- orthorhombic ArKTeF₇ (No. 63): hybrid DFT (HSE06) calculated minimum vertical gap between the valence and conduction bands 5.51 eV